DFT results

Formula, Symmetry, Case, Theory, Remark, Result
single gold adatom at a close-packed step of W(110), -, -, transition-state theory on RPBE with r²SCAN+rVV10's prefactor, the same calculation in r2SCAN+rVV10 missed its lab check on barriers; the search for paths was incomplete; a saddle lies slightly off the traced path, "hopping rate per path along the step edge, at its foot, at 25 °C 4.6e+08 s⁻¹; hopping rate per path along the step edge, at its foot, at 100 °C 2.2e+09 s⁻¹; hopping rate per path along the step edge, at its foot, at 250 °C 1.3e+10 s⁻¹; hopping rate per path along the step edge, at its foot, at 400 °C 3.5e+10 s⁻¹"
one N atom replacing one O atom in amorphous Ga-Zn oxide (Ga:Zn atomic ratio 1:2), -, "at an O site originally bonded to Ga at 1.86 Å, Ga at 1.88 Å, Zn at 1.96 Å", DD-PBE0, "a learned potential made the glass; not checked against measurements, and a related check on crystals missed; one site in one model", "energy of reaction of ½N2 with the oxygen vacancy of charge 0 to give a filled site of charge -1 (Fermi level at the bottom of the conduction band, negative if energetically favourable) -1.45 eV; energy of reaction of ½N2 with the oxygen vacancy of charge +2 to give a filled site of charge -1 (Fermi level at the bottom of the conduction band, negative if energetically favourable) -3.55 eV"
monoclinic (P21/c) Hf0.5Zr0.5O2 with Li on 6.25% of the cation sites and compensating vacancies on 4.69% of the O sites, -, "stress-free, one quasi-random Hf15Zr15Li2O61 cell", r²SCAN+rVV10, not checked against measurements; the polar phase is strongly distorted, "energy difference from the polar Pca2_1 phase, E − E(Pca2_1) -30.3 meV per formula unit"
reorganized amorphous SiO2 surface with OH termination after HF adsorption to a coverage of 5.5 nm⁻², -, "reaction HF(g) → HF(surface, split or whole), 1.45 nm² cell", HSE06//r²SCAN+rVV10, "not checked against measurements; a rebuilt layer, which a real surface needn't reach; one patch of a glass that a learned potential made", interval-averaged reaction energy (coverage from 4.1/nm² to the current coverage) -0.50 eV
the reaction Rh(acac)(CO)2* + O* → Rh(CO)2* + CH3C(O)2CHC(CH3)O* on Rh(111), -, acac: acetylacetonate, harmonic transition-state theory on rev-vdW-DF2, "this method missed its lab check on barriers; a ligand is bound by another atom than usual; the saddle is only one stage's, and another may be higher; DFT didn't follow the whole path", log10 of the backward rate constant in site⁻¹ s⁻¹ at 300 °C and unit coverages 8.9
Sn substituting for Si at the (113) twin boundary in C54 TiSi2, -, "2.79 solute atoms per nm², with a the shortest axis and c the longest", r²SCAN + Landauer transport, this method missed its lab check on pure metals' clean boundaries; may not be converged, solute-induced increase in specific grain boundary resistance 0.24 fΩ m²; areal resistance 1.91 fΩ m²; mean electron reflection probability 53.4 %; conductance per area from the Landauer formula 0.2796 ×10¹⁵ S/m²
structurally reorganized variant of NH2- and NH-bearing amorphous Si3N4, -, "one impact of a neutral 5 eV Cl atom, incident along the normal, on a line that passes 1.12 Å from N 4.2 Å below the top and 0.41 Å from Si 5.2 Å below the top, slab at 0 K, depths below the host's highest atom, negative above it", r²SCAN molecular dynamics, "one trajectory, not a mean; a learned potential made the glass", kinetic energy of the projectile at t = 74.8 fs 2.76 eV; kinetic energy of the projectile at t = 85.3 fs 1.24 eV; kinetic energy of the projectile at t = 131.8 fs 1.11 eV; kinetic energy of the projectile at t = 182.8 fs 1.22 eV; kinetic energy of the projectile at t = 253.3 fs 1.04 eV; kinetic energy of the projectile at t = 310.3 fs 0.67 eV
polar orthorhombic (Pca21) HfO2 with Ce on 12.5% of the cation sites, -, "(001) film at +2% biaxial strain, one quasi-random Hf28Ce4O64 cell, uniform polarization reversal through the tetragonal structure", r2SCAN, not checked against measurements; the tetragonal structure is distorted, "reaction energy of polarization switching, E_final − E_initial, without dopant rearrangement 3.0 meV per formula unit; half of the polarisation reversal 2P_s along the c-axis 38.8 μC cm⁻²"
TaC (tantalum monocarbide), "Fm-3m, cubic", Mg at an interstitial site (Mg_i), r2SCAN, -, QTAIM atomic charge q(Mg) 1.55 e; μ(Mg) 0 μB; V_rel 18.9 Å^3; d_min(Mg-C) 1.99 Å; d_min(Mg-Ta) 2.34 Å
gaseous S(NEt2)2, -, name: bis(diethylamido)sulfur, ωB97M-V without VV10//ωB97X-D3(BJ), -, molecular dipole moment 1.75 D
VAl3 (vanadium trialuminide), "I4/mmm, tetragonal", "D022 structure, in tension along [110], other stresses relaxed", r2SCAN, -, "lowest phonon frequency at 15% tensile strain (small-supercell wavevectors, translational modes excluded, negative if imaginary) 3.04 THz"
Ti_Ta substitutional defect in amorphous Ir45Ta55, -, mean over sites, PBEsol on r²SCAN geometries, not checked against measurements; a learned potential made the glass; only 2 sites gave a value, "ΔE_sub, reference: bulk Ti, bulk Ta -0.47 eV"
amorphous In-Zn-O with In:Zn = 1:3, -, "Zn atom (neighbours O at 1.96, 2.07 and 2.09 Å; H at 1.67 Å; nearest metal Zn at 2.84 Å; 1.67 Å from the defect) at an O vacancy holding one H (charge -1; as H on metal; the missing O was bonded to 3 In and 1 Zn; nearest metals In at 1.6 Å, In at 2.0 Å, Zn at 2.3 Å, In at 2.7 Å and In at 3.6 Å)", r²SCAN ΔSCF, "not checked against measurements; a learned potential made the glass; it may ionize in a larger cell; metals trap two of the electrons, and in HSE06 such forms are almost never as stable as charge +1; without the cell's charged background, about 0.2 eV higher per unit of positive charge", "Zn 2p chemical shift in binding energy, referenced to the average of all Zn sites in the defect-free film -0.03 eV"
HfZrO4 (HZO), "Pc, monoclinic", "oxygen–zirconium divacancy (V_O–V_Zr), on the O site with 1 Hf + 2 Zr neighbours at a mean 2.11 Å, net spin 1 μB at charge -1 and 0 μB at charge -2", HSE06, "one charge is never the lowest (negative U); the carrier changes its orbital on the way; from an extrapolated curve; such barriers missed their lab check, and real ones can be far lower", "height of the crossing point above the initial-state minimum in the configuration coordinate diagram, electron capture at q = -1 1.13 eV"
(10-14) NiCl2 with one additional NiCl2 unit, -, "reaction Ni* + en(g) → Ni(en)* (en = ethylenediamine) at the added Ni atom (originally bonded to 4 Cl), 1.44 nm² cell", RPBE//r²SCAN+rVV10, not checked against measurements; its electronic state is in doubt, ligand uptake energy (negative = exothermic) -1.62 eV
single Al adatom on a WSe2 monolayer, -, -, r²SCAN+rVV10, this method missed its lab check on metal adatoms; the program warned about an electronic state, "Ead, free-atom reference (negative for exothermic adsorption) -1.003 eV"
amorphous In-Ga-Zn oxide (In:Ga:Zn = 2:3:1), -, "O atom (bonded to 1 In and 3 Ga; to 1 In and 2 Ga without the defect; 3.00 Å from the defect) at an O vacancy (charge 0; the missing O was bonded to 2 In and 2 Ga; nearest metals In at 1.9 Å, Ga at 1.9 Å, Ga at 2.4 Å, In at 2.4 Å and In at 3.6 Å)", r2SCAN, such values missed their lab check; a learned potential made the glass, C_Q (e²qQ/h) of ¹⁷O 4.38 MHz; asymmetry ηQ of the quadrupole coupling tensor 0.79
ruthenium at the Σ11 [1-10](332) symmetrical tilt grain boundary in body-centered cubic molybdenum, -, "substituting for Mo, 1.07 solute atoms per nm²", r²SCAN + Landauer transport, this method missed its lab check on pure metals' clean boundaries; may not be converged, solute-induced increase in specific grain boundary resistance -0.039 fΩ m²; areal resistance 0.876 fΩ m²; mean electron reflection probability 51.3 %; conductance per area from the Landauer formula 0.5859 ×10¹⁵ S/m²
amorphous In-Ga oxide (In:Ga = 1:1), -, "O atom (bonded to 2 In and 1 Ga; 3.17 Å from the defect) at an O vacancy with one H 2.1 Å away (charge -1; as H on metal; the missing O was bonded to 1 In and 2 Ga; the metals nearest to the vacant site are Ga at 1.4 Å, In at 1.7 Å, Ga at 2.5 Å, Ga at 3.4 Å and Ga at 3.4 Å)", r2SCAN, "such values missed their lab check; a learned potential made the glass; the structure isn't a minimum in HSE06; metals trap two of the electrons, and in HSE06 such forms are almost never as stable as charge +1", C_Q (e²qQ/h) of ¹⁷O 5.04 MHz; asymmetry ηQ of the quadrupole coupling tensor 0.31
S-site Zn in free-standing 2H-MoS2 single layer, -, -, HSE06, "such sites, shapes and spins missed their lab check", net magnetic moment from spin at q = +1 1 μB; Zn–Mo bond length to the nearest neighbor (q = +1) 2.66 Å; Bader charge of the Zn atom in charge state +1 0.49 e; net magnetic moment from spin at q = 0 2 μB; Zn–Mo bond length to the nearest neighbor (q = 0) 2.65 Å; Bader charge of the Zn atom in charge state 0 0.44 e
α-quartz germania, "P3121, trigonal", "N-N pair (N_O–N_O), in its lowest form at each charge", HSE06, not checked against measurements, "V_rel (q = 0) -22.1 Å^3; strain derivative of the formation energy in charge state 0 under tensile biaxial strain in the (001) plane 107 meV/%; strain derivative of the defect formation energy for uniaxial stress along [100] (tensile strain positive), charge state 0, minimum over defect orientations -29 meV/%; rate of change of the formation energy with uniaxial-stress tensile strain along [100], q = 0, highest value over orientations 113 meV/%"
Co(EtCp)2 adsorbed on Si-terminated CoSi2(111) precovered with 16.1 Si per nm², -, 1.49 nm² cell, rev-vdW-DF2, -, shortest C–Si bond length between adsorbate and surface 2.05 Å; maximum C–C bond distance in the adsorbate 1.53 Å; longest Co-C bond length in the adsorbate 2.08 Å
pristine copper (111) substrate, -, "surface Cu atom (bonded to 9 Cu, and to P of the adsorbate; 0.3 Å above the adsorbate-free surface's top heavy atom) beside intact adsorbed P(NMe2)3, coverage 1.14 per nm²", r²SCAN+rVV10, -, shortest Cu–Cu bond length 2.55 Å; maximum bond distance r_max(Cu–Cu) 2.72 Å; r(Cu_surf–P_ads) 2.30 Å
lone Al adatom on 3% biaxially compressed Au(111), -, -, PBEsol, the same calculation in r2SCAN+rVV10 missed its lab check on metal adatoms, "Ead, free-atom reference (negative for exothermic adsorption) -3.739 eV"
the reaction CCHCHO* + O* → CCHCO* + OH* on Pt(111), -, -, RPBE//rev-vdW-DF2, not checked against measurements, ΔEr (each adsorbed species calculated separately) -0.49 eV
CdMg3Te4, "P-43m, cubic", "B at an interstitial site (B_i), an ordered alloy", r²SCAN+rVV10 with HSE06 band edges, "a lower state may be missing; spin-orbit coupling matters here, and is left out; an unsure finite-size correction; the host's gap may be too narrow", transition level (+/3+) above Ev 0.82 eV; transition level (+/3+) below Ec 1.93 eV
amorphous In-Ga-O with In:Ga = 2:1, -, "O atom (bonded to 2 In and 1 Ga at 1.80 to 2.17 Å), defect-free, quenched sample 7", HSE06 on r²SCAN geometries, such values missed their lab check; a learned potential made the glass, C_Q (e²qQ/h) of ¹⁷O 5.78 MHz
the aqueous cleavage of the Si-N bond of Si(OH)3-NHSi(OH)3 (a cluster model of silicon nitride) by HF2⁻ with NH4⁺, -, "3 further explicit waters, etchant at 1 mol/L, its parts already together, associative path", LC-ωPBE-D3(BJ)/SMD//B3LYP-D4, this method missed its lab check; ωB97M-V's Si-N barriers are far below those from measured etch rates, Gibbs free energy barrier at 25 °C (largest rise from the reactants or any preceding minimum) 50.3 kJ/mol; log10 of the Eyring rate constant per bond (s⁻¹) at 25 °C and 1 M preassociated etchant 4.0
"amorphous mixed oxide of indium, gallium and zinc in the atomic proportions 10:1:1", -, "O atom (bonded to 3 In and 1 Ga at 1.85 to 2.31 Å), defect-free, quenched sample 5", HSE06 on r²SCAN geometries, such values missed their lab check; a learned potential made the glass, C_Q (e²qQ/h) of ¹⁷O -2.90 MHz
"surface reaction cyclo[CH(SiI2)CHCHCHCH]* -> cyclo[CH(SiI)CHCHCHCH]* + I* on the (110) face of tetragonal MoSi2, Mo/Si-terminated", -, -, RPBE//rev-vdW-DF2, the saddle has no imaginary mode on a rigid slab, activation barrier relative to the adsorbed reactant 0.69 eV
MgO, Fm-3m, "Pd on Mg's site, charge 0, spin 1, about Oh symmetry", r²SCAN on HSE06 geometries, -, integrated spin density summed over all Mg sites 0.02 electrons; integrated spin density summed over all O sites 0.67 electrons; integrated spin density summed over all Pd sites 1.31 electrons
amorphous In-Ga oxide (In:Ga = 1:2), -, "Ga atom (bonded to 4 O; 3.88 Å from the defect) at an O vacancy (charge 0; the missing O was bonded to 3 Ga; nearest metals Ga at 1.6 Å, Ga at 2.0 Å, Ga at 2.1 Å, In at 3.3 Å and Ga at 3.4 Å)", HSE06 on r²SCAN geometries, such values missed their lab check; a learned potential made the glass; includes a lasting rearrangement of the glass, ⁷¹Ga quadrupolar coupling constant C_Q -18.6 MHz